DFT results

K8SrTe6 in I-42m by r2SCAN+rVV10 => states at the Fermi level 0.26 per eV per atom
Hf2Zn in I4/mmm by r2SCAN => states at the Fermi level 0.67 per eV per atom
Fe2Ni in P-3m1 by r2SCAN => states at the Fermi level 0.98 per eV per atom
La3Zn2In in P4/mmm by r2SCAN => states at the Fermi level 0.88 per eV per atom
CaYAg6 in Pm-3 by r2SCAN => states at the Fermi level 0.59 per eV per atom
CaPt3Al5 in Pnma by r2SCAN => states at the Fermi level 0.32 per eV per atom
Ni4Al3Si in R3 by r2SCAN => states at the Fermi level 0.24 per eV per atom
MgPt2Al2 in Pmmn by r2SCAN => states at the Fermi level 0.41 per eV per atom
Cs2YMg3F12 in R-3m by r2SCAN => states at the Fermi level 0.51 per eV per atom
Cu2AgZn in Cmcm by r2SCAN => states at the Fermi level 0.25 per eV per atom
CaPd2Si in Pnma by r2SCAN => states at the Fermi level 0.36 per eV per atom
NiCoSe4 in C2/m by r2SCAN+rVV10 => states at the Fermi level 0.34 per eV per atom
Hf2NbSi2 in P4/mbm by r2SCAN => states at the Fermi level 0.34 per eV per atom
ScAl5 in Cmmm by r2SCAN => states at the Fermi level 0.33 per eV per atom
YAg5Zn2 in Immm by r2SCAN => states at the Fermi level 0.36 per eV per atom
Hf3Cu2In3 in P-62m by r2SCAN => states at the Fermi level 0.59 per eV per atom
BaIn2Sb2 in R-3m by r2SCAN+rVV10 => states at the Fermi level 0.004 per eV per atom
Sr6MgIn in I4/mmm by r2SCAN => states at the Fermi level 0.72 per eV per atom
YMg4Co in Pmma by r2SCAN => states at the Fermi level 0.41 per eV per atom
TiNiAuAl in F-43m by r2SCAN => states at the Fermi level 0.60 per eV per atom
Ag4GaAl2 in P3m1 by r2SCAN => states at the Fermi level 0.27 per eV per atom
BaPd2InGa in P4/nmm by r2SCAN => states at the Fermi level 0.54 per eV per atom
Sc2Ni2Rh4C in I4/mmm by r2SCAN => states at the Fermi level 0.52 per eV per atom
La2ZnP4 in P-4m2 by r2SCAN => states at the Fermi level 0.21 per eV per atom
SrCuSi in P63/mmc by r2SCAN => states at the Fermi level 0.61 per eV per atom
Ag7S5 in C2/m by r2SCAN => states at the Fermi level 0.31 per eV per atom
Ca2Pt3CuSi4 in P-4m2 by r2SCAN => states at the Fermi level 0.39 per eV per atom
CuSnP2 in I-42d by r2SCAN => states at the Fermi level 0.55 per eV per atom
LaPdGaGe2 in I-4m2 by r2SCAN => states at the Fermi level 0.22 per eV per atom
ScMg2Pd2Zn in Pmc21 by r2SCAN => states at the Fermi level 0.51 per eV per atom
Pd5Ag in Cmmm by r2SCAN => states at the Fermi level 1.20 per eV per atom
Sr2Ni4InAs3 in P-4m2 by r2SCAN => states at the Fermi level 0.66 per eV per atom